SevenNet-l3i5 (machine-learned potential) predicts that Hg<sub>2</sub>CdO<sub>3</sub> in Cmc2<sub>1</sub>, orthorhombic has a min. optical phonon freq. at Γ (imag. as negative) of 36.63 cm⁻¹. MACE-MPA-0 (machine-learned potential) predicts that PtZn7Ni in Fmm2 has a min. optical phonon freq. at Γ (imag. as negative) of 81.54 cm⁻¹.